1. O2 on the dmpd-covered Ru(10-15) surface (1.2 dmpd nm⁻²), 1.69 nm² cell, dmpd: 2,4-dimethylpentadienyl: rev-vdW-DF2 (remark: an adsorbed state may be short-lived; it may split as it lands) shortest bond from adsorbate O to surface Ru 1.93 Å, O-O bond length within the adsorbate 1.45 Å